DFT results

We ran PBE on a neutral missing Nb atom (V_Nb) in C15 NbCo2 (24-atom cell) and found that its mean outward shift of the defect site's first shell of neighbours is -0.050 Å and its largest shift of a host atom is 0.309 Å.
We ran r2SCAN on a neutral Sb-on-Co antisite defect (Sb_Co) in cobalt triantimonide (CoSb3) [Im-3] (32-atom cell) and found that its mean outward shift of the defect site's first shell of neighbours is 0.300 Å and its largest shift of a host atom is 0.329 Å.
When a neutral missing Te atom (V_Te) (next to 3 Sc) in ScSbSeTe2 [R3m] (under -1% of biaxial strain in the (0001) plane (on the ordered crystal's own axes), 35-atom cell) is calculated with PBEsol, the mean outward shift of the defect site's first shell of neighbours is 0.268 Å and the largest shift of a host atom is 0.275 Å.
When a neutral missing Mg atom (V_Mg) (site 3 of 4) in magnesium monosulfide (MgS) [P63mc] (64-atom cell) is calculated with r2SCAN, the mean outward shift of the defect site's first shell of neighbours is 0.220 Å and the largest shift of a host atom is 0.323 Å.
When a neutral missing Te atom (V_Te) (site 3 of 3) in Zr2SeTe3 [P3m1] (24-atom cell) is calculated with PBE+D3(BJ), the mean outward shift of the defect site's first shell of neighbours is 0.332 Å and the largest shift of a host atom is 1.355 Å.
When a neutral missing Cd atom (V_Cd) (next to 2 S and 2 Se) in Cd3S2Se [Imm2] (30-atom cell) is calculated with r2SCAN, the mean outward shift of the defect site's first shell of neighbours is -0.453 Å and the largest shift of a host atom is 0.906 Å.
When a neutral Ti-on-Al antisite (site 1 of 8) in Ti3MoAl8 [Imm2] (24-atom cell) is calculated with r2SCAN, the mean outward shift of the defect site's first shell of neighbours is 0.001 Å and the largest shift of a host atom is 0.033 Å.
When a neutral missing La atom (V_La) (15-fold site) in La5Sn3 [P63/mcm] (32-atom cell) is calculated with r2SCAN, the mean outward shift of the defect site's first shell of neighbours is -0.017 Å and the largest shift of a host atom is 0.296 Å.
We ran r2SCAN on a neutral missing Ba atom (V_Ba) in Ba2SrWO6 [R-3] (30-atom cell) and found that its mean outward shift of the defect site's first shell of neighbours is 0.178 Å and its largest shift of a host atom is 0.283 Å.
We ran PBEsol on a neutral missing Te atom (V_Te) in Ge4TeSe3 [R3m] (32-atom cell) and found that its mean outward shift of the defect site's first shell of neighbours is -0.180 Å and its largest shift of a host atom is 0.465 Å.
When a neutral missing F atom (V_F) (next to 1 Mn and 2 Ni) in MnNiF4 [Cmmm] (24-atom cell) is calculated with PBEsol, the mean outward shift of the defect site's first shell of neighbours is 0.004 Å and the largest shift of a host atom is 0.105 Å.
When a neutral As-on-Ga antisite defect (As_Ga) in CuPt-ordered GaAlAs2 [R3m] (28-atom cell) is calculated with PBE, the mean outward shift of the defect site's first shell of neighbours is 0.124 Å and the largest shift of a host atom is 0.163 Å.
When a neutral missing Zn atom (V_Zn) in CdZnS2 [P3m1] (36-atom cell) is calculated with PBE, the mean outward shift of the defect site's first shell of neighbours is 0.061 Å and the largest shift of a host atom is 0.221 Å.
We ran PBE on a neutral missing O atom (V_O) (4-fold site) in m-hafnium dioxide (24-atom cell) and found that its mean outward shift of the defect site's first shell of neighbours is -0.004 Å and its largest shift of a host atom is 0.057 Å.
When a neutral Ir vacancy in L10 VIr [P4/mmm] (under +0.75% of biaxial strain in the (001) plane, 32-atom cell) is calculated with PBEsol, the mean outward shift of the defect site's first shell of neighbours is -0.009 Å and the largest shift of a host atom is 0.162 Å.
We ran r2SCAN+rVV10 on a neutral Cd-on-Sn antisite defect (Cd_Sn) (site 3 of 5) in CdSn5S6 [Pm] (24-atom cell) and found that its mean outward shift of the defect site's first shell of neighbours is 0.055 Å and its largest shift of a host atom is 0.287 Å.